Within rev-vdW-DF2, a parallel bilayer of GaS on H-MoTe2 sliding from AbA BccB to AbA CaaC stacking (site order bottom to top, uppercase = anion, coherently strained layers) (remark: not checked against measurements) is found to have a lattice constant of 3.561 Å, a shift in the vacuum electrostatic potential step, Δ(V_above − V_below) of 65.1 mV and a switchable out-of-plane polarization P_2D (half the absolute change in dipole per area) of 0.288 pC/m.
Within r2SCAN + T-matrix and Boltzmann transport, Zr on In's site in zinc-blende InP (space group F-43m) (charge +1, no free-carrier scattering, 1e20 defects/cm³) (remark: this method missed its lab check on dopants that give free carriers; the defect's scattering is probably a little low) is found to have an average inverse phonon lifetime due to defects at 0.5 THz of 0.063 ns⁻¹, an average inverse phonon lifetime due to defects at 1 THz of 1.5 ns⁻¹, an average inverse phonon lifetime due to defects at 1.5 THz of 13 ns⁻¹, an average inverse phonon lifetime due to defects at 2 THz of 34 ns⁻¹ and an average inverse phonon lifetime due to defects at 3 THz of 46 ns⁻¹.
the gas-phase reaction AlMe2(OiPr) → AlHMe2 + Me2CO was studied in CCSD(T)//PBE0-D3(BJ) (remark: not checked against measurements; the saddle lies below the separated products), where its single-step enthalpy barrier at 298 K equals 142.1 kJ/mol.
SiH₂CH₃(ads) → SiHCH₃(ads) + H(ads) on the W(110) surface was studied in r2SCAN+rVV10//rev-vdW-DF2 (remark: the same calculation in rev-vdW-DF2 missed its lab check), where its activation energy (E_a) relative to the adsorbed reactant state equals 0.04 eV.